Calculated properties

Task: estimate the ωB97M-V/SMD//B3LYP-D4 result for the third intermediate in the aqueous cleavage of the Si-N bond of Si(NH2)2F-NHSiH3 (a cluster model of silicon nitride) by acid hydrolysis with H3O⁺ (6 further explicit waters, etchant at 1 mol/L, associative path; at this point: adduct).
Answer: Wiberg bond index (WBI) for the Si-N bond to the departing group 0.82, IAO charge on the central Si atom 1.84 e, IAO charge q(N) of the leaving atom -1.18 e and Wiberg bond order of the new Si–O bond 0.75

Task: estimate the ωB97M-V/SMD//B3LYP-D4 result for the third intermediate in the aqueous cleavage of the Si-N bond of Si(NH2)3-NHSi(CH3)3 (a cluster model of SiCN) by HF (3 further explicit waters, etchant at 1 mol/L, associative path; at this point: adduct).
Answer: Wiberg bond index (WBI) for the Si-N bond to the departing group 0.39, IAO charge on the central Si atom 1.77 e, IAO charge q(N) of the leaving atom -0.93 e and Wiberg bond order of the new Si–F bond 0.48